With HSE06 ΔSCF on r2SCAN geometries, we obtain for an O atom (neighbours Ga at 1.83 Å (which has 4 O), Zn at 1.98 Å (4 O), In at 2.09 Å (5 O)) in low-density non-crystalline InGaZnO<sub>4</sub> (mass density 4.75 g/cm³) (melt-quench model no. 7, without defects) (remark: not checked against measurements; a learned potential made the glass) an O 1s XPS binding energy shift vs. the mean over O atoms in the defect-free film of -0.07 eV.